La2B8O15 (space group P2/c, monoclinic) | HSE06 hybrid DFT | calculated band gap 7.12 eV
H7Si14C14O3 (space group R-3, rhombohedral) | HSE06 hybrid DFT | calculated band gap 4.17 eV
Ga2MgTe4 (space group I-4, tetragonal) | HSE06 hybrid DFT | calculated band gap 2.18 eV
ReCuAg2O4Te (space group P2_12_12_1, orthorhombic) | HSE06 hybrid DFT | calculated band gap 2.42 eV